{"formula": "Si3Ge (P-4m2) with Sn on 1.04% of the Si sites (3.8×10²⁰ cm⁻³)", "case": "ordered alloy, periodic array of neutral dopants, site beside 2 Si and 2 Ge, at the undoped r2SCAN lattice, site symmetry mm2, no spin-orbit coupling", "xc": "LAK on r2SCAN geometries", "remark": "not checked against measurements; another form is close in energy, and other methods may prefer it", "M_rms·V_cell for dopant scattering of electrons (q = 0.57 Å⁻¹, states 0.21 eV from Ec) [eV Å³]": 18}